DFT results

2H-SnS$_{2}$, (0001) slab / r²SCAN+rVV10 / semilocal electron affinity: 5.23 eV / semilocal ionisation energy: 6.97 eV [experiment: SnS2 (P-3m1): electron affinity = 4.2 eV, ionisation energy = 6.44 eV (single crystal, 300 K, slight surface contamination, possible band bending, XPS)]
Tl$_{3}$OBr (space group P6$_{3}$/mmc, #194), (10-10) slab / r²SCAN+rVV10 / semilocal electron affinity: 3.39 eV / semilocal ionisation energy: 4.91 eV